{"compound": "MoSi2(110)/w-Al0.86Sc0.14N(0001)/MoSi2(110) heterostructure under short-circuit boundary conditions", "system": "8 cation planes thick, ordered alloy with zigzag chains of the rarer cation, tetragonal MoSi2 strained to fit the film, abrupt single-domain model", "method": "r²SCAN+rVV10", "remark": "not checked against measurements", "bulk value of the average out-of-plane cation–anion polar shift [Å]": 0.56}